Computed values

When trigonal LiGaUBr6 (space group #163) is calculated with r²SCAN+U, the electrons per atom (filled shells, Br 4p) is 5.3 and the band centre from the valence band top (filled shells, Br 4p) is -2.15 eV. When OsSbTe (space group P21/c) is calculated with r2SCAN, the nearest neighbours (Os–Te) is 2.61 Å and the nearest neighbours (Os–Sb) is 2.68 Å. We ran r²SCAN+U shifted to the HSE06 gap on orthorhombic Rb2FeGeF6 (space group #71) and found that its refractive index at long wavelengths is 1.64, its electronic permittivity is 2.69, its refractive index at 589 nm is 1.67, its birefringence at long wavelengths is 0.005, its birefringence at 589 nm is 0.006 and its Abbe number is 32. When FePt12Sn3 (space group P4/mmm) is calculated with r2SCAN, the electrons per atom (filled shells, Sn 5p) is 2.5 and the band centre from the Fermi level (filled shells, Sn 5p) is -5.43 eV. We ran r2SCAN on hexagonal V5P3N (space group #193) and found that its elastic constant (C11) is 391 GPa, its elastic constant (C12) is 131 GPa, its elastic constant (C13) is 121 GPa, its elastic constant (C33) is 302 GPa and its elastic constant (C44) is 83.6 GPa. We ran r²SCAN+U on monoclinic RbCr2F7 (space group #10) and found that its energy above hull is 46 meV/atom and its density is 3.47 g/cm³. When tetragonal BaPdSn3 (space group #107) is calculated with r2SCAN, the electrons per atom (filled shells, Ba 5p) is 6.0, the band centre from the Fermi level (filled shells, Ba 5p) is -13.91 eV, the electrons per atom (filled shells, Pd 4d) is 9.4, the band centre from the Fermi level (filled shells, Pd 4d) is -3.36 eV, the electrons per atom (filled shells, Sn 5s) is 1.6 and the band centre from the Fermi level (filled shells, Sn 5s) is -7.15 eV. We ran r²SCAN+rVV10 on monoclinic Cs2RbK3H6 (space group #12) and found that its nearest neighbours (K–H) is 2.81 Å, its nearest neighbours (Rb–H) is 2.98 Å and its nearest neighbours (Cs–H) is 3.06 Å. When tetragonal SrPd2Ag4 (space group #139) is calculated with r2SCAN, the field gradient Vzz (Sr) is 0.51 ×10²¹ V/m², the field gradient's asymmetry (Sr) is 0.00, the quadrupole coupling size (Sr) is 3.73 MHz, the highest NQR line (Sr) is 0.621 MHz, the field gradient Vzz (Pd) is -3.66 ×10²¹ V/m² and the field gradient's asymmetry (Pd) is 0.00. When orthorhombic ThRe4P2 (space group #65) is calculated with r2SCAN, the mean Bader charge (Th) is 1.84 e, the mean Bader charge (Re) is -0.01 e and the mean Bader charge (P) is -0.91 e. We ran r2SCAN on tetragonal V2CoAl (space group #139) and found that its unscreened plasma energy of free electrons is 2.58 eV, its least unscreened plasma energy over polarisations is 1.94 eV, its lowest plasmon is 19.20 eV, its sunlight absorbed by an opaque piece is 41 %, its daylight through a 10 nm film is 13 % and its width of hyperbolic range is 0.00 eV. When rock-salt HoTe (space group Fm-3m) is calculated with r²SCAN+rVV10, the permittivity at 633 nm (ε1) is -2.8 and the permittivity at 633 nm (ε2) is 3.5. When cubic KSrPd4 (space group #216) is calculated with r2SCAN, the wavelength (dip in reflectance) is 580 nm and the reflectance (dip in reflectance) is 50 %. We ran r²SCAN+rVV10 on Ni2FeTe6 (space group C2/m) and found that its electrons per atom (filled shells, Ni 3d) is 8.8, its band centre from the Fermi level (filled shells, Ni 3d) is -2.56 eV, its electrons per atom (filled shells, Fe 3d) is 6.9, its band centre from the Fermi level (filled shells, Fe 3d) is -2.24 eV, its electrons per atom (filled shells, Te 5s) is 1.9 and its band centre from the Fermi level (filled shells, Te 5s) is -11.74 eV. We ran r2SCAN on orthorhombic La2Ru2Al (space group #64) and found that its volume is 22.2 Å³/atom. We ran r²SCAN+rVV10 on hexagonal LaZn3Sb3 (space group #194) and found that its distance to the next valence band is 0.00 eV. When monoclinic Ho4TiO4Se4 (space group #12) is calculated with r2SCAN, the electron density of states mass is 1.3 m_e, the effective density of conduction states at 300 K is 3.5e+19 per cm³, the distance to the next conduction band is 1.19 eV, the hole mass is 0.61 m_e, the hole density of states mass is 1.6 m_e and the effective density of valence states at 300 K is 5e+19 per cm³. When monoclinic AuIn5 (space group #12) is calculated with r2SCAN, the width of hyperbolic range is 0.00 eV and the mean interband ε2 from 800 to 2500 nm is 71. We ran r2SCAN on tetragonal LaTiAlGe2 (space group #119) and found that its reflectance (450 nm) is 40 %, its reflectance (550 nm) is 50 %, its reflectance (633 nm) is 54 % and its reflectance (650 nm) is 54 %. When tetragonal Pd2Au2Al (space group #139) is calculated with r2SCAN, the states at Fermi level with spin-orbit coupling is 0.30 per eV per atom. When monoclinic Tl2PbNi2O6 (space group #12) is calculated with r²SCAN+U, the volume is 13.7 Å³/atom. When monoclinic MnAu6Sn (space group #12) is calculated with r2SCAN, the volume is 18.0 Å³/atom. When monoclinic YMg3Pd (space group #11) is calculated with r2SCAN, the shear modulus is 21.1 GPa, the Young's modulus is 56.1 GPa, the Poisson ratio is 0.33, the density is 3.99 g/cm³, the hydrostatic bulk modulus is 54.1 GPa and the universal anisotropy index is 2.1. We ran HSE06 on Dy6TeO12 (space group R-3) (remark: 4f levels left out) and found that its theoretical least direct gap is 4.76 eV, its theoretical band gap with spin-orbit coupling is 4.59 eV and its theoretical least direct gap with spin-orbit coupling is 4.75 eV. We ran r2SCAN on Ti5RuRh4 (space group P4/mmm) and found that its interband ε2 (3 eV) is 23 and its interband ε2 (5 eV) is 13. When monoclinic RbPbSnBr5 (space group #15) is calculated with r²SCAN+rVV10, the volume is 38.1 Å³/atom. When tetragonal Ca2Ni3PtP4 (space group #115) is calculated with r2SCAN, the interband ε2 (0.5 eV) is 49, the interband ε2 (0.75 eV) is 37, the interband ε2 (1 eV) is 40, the interband ε2 (1.25 eV) is 25, the interband ε2 (1.5 eV) is 21 and the interband ε2 (2 eV) is 13. We ran r²SCAN+rVV10 on orthorhombic La2GaP (space group #63) and found that its states at the Fermi level is 0.57 per eV per atom. When triclinic AgSO4·H2O (space group #2) is calculated with r2SCAN, the largest spin moment within a sphere is 0.50 μB. We ran r2SCAN on monoclinic VFe4Ga (space group #12) and found that its electrons per atom (filled shells, V 3d) is 3.9, its band centre from the Fermi level (filled shells, V 3d) is -2.39 eV, its electrons per atom (filled shells, Fe 3d) is 6.8, its band centre from the Fermi level (filled shells, Fe 3d) is -2.68 eV, its electrons per atom (filled shells, Ga 4s) is 1.2 and its band centre from the Fermi level (filled shells, Ga 4s) is -7.59 eV. We ran r2SCAN on Sr3Sn13 (space group Amm2) and found that its volume is 29.6 Å³/atom. We ran r²SCAN shifted to the HSE06 gap on monoclinic PdGaTeO6 (space group #15) and found that its refractive index at long wavelengths is 2.61, its electronic permittivity is 6.81, its refractive index at 589 nm is 3.73, its birefringence at long wavelengths is 0.179, its birefringence at 589 nm is 0.949 and its onset of direct absorption at 1 per μm is 1.65 eV.